DFT results

In experiments on TiN (Fm-3m), the formation enthalpy is -336.6 kJ/mol (face-centred cubic, 298 K).
Q: What does the RPA on formation and cohesion (on r²SCAN's orbitals) give for rock salt TiN [No. 225] (remark: from hcp Ti)?
A: The formation energy by the RPA is -1.76 eV per atom.

Task: estimate the the RPA on formation and cohesion (on r²SCAN's orbitals) result for MoCoB [Pnma] (remark: from ferromagnetic hcp Co).
Answer: formation energy by the RPA -0.40 eV per atom